NaCuVF6 (sodium copper vanadium fluoride) (Pc, monoclinic) | r²SCAN | mass per unit volume 3.85 g/cm³ | cohesive energy Ec 4.41 eV/atom
La3SnSe3 (C2) | r²SCAN | total magnetic moment per atom 0.00 μB per atom
Ba2Fe2O5 (barium iron oxide) (Pbam, orthorhombic) | r²SCAN | mean atomic volume 14.2 Å^3/atom
Lu2TcO5 (lutetium technetium oxide) (C2/m, monoclinic) | r²SCAN | E_f -3.08 eV/atom
intermetallic VRh2Pd2 (Cmcm, orthorhombic) | r²SCAN | E_f -0.27 eV/atom
intermetallic TaNi6Al (Fm-3m, cubic) | r²SCAN | total magnetic moment per atom 0.00 μB per atom
NiCoF6 (nickel cobalt fluoride) (P2_1/c, monoclinic), transition: Curie | r²SCAN+U fit to orders | Weiss constant from a fit to ordered spin states 179 K | magnon bandwidth W from a fit to the energies of magnetic configurations 104 meV | spin-wave stiffness constant from a fit to the energies of magnetic configurations 171 meV Å²
TlAuSe3 (thallium gold selenide) (C2/c, monoclinic) | HSE06 | computed direct gap Eg^dir 1.66 eV
intermetallic Ca5Sn3 (P6_3/mcm, hexagonal) | r²SCAN+rVV10 | total magnetic moment per atom 0.00 μB per atom
Cu2PO4 (I-42m, tetragonal) | r²SCAN | modulus of elasticity in shear 28 GPa | elastic modulus (E) 75 GPa
NdAu5As2 (neodymium gold arsenide) (P2_1/m, monoclinic) | r²SCAN | mean atomic volume 19.7 Å^3/atom
Zr6Ta2Mo2C9 (zirconium tantalum molybdenum carbide) (R-3m, rhombohedral) | r²SCAN | total magnetic moment per atom 0.00 μB per atom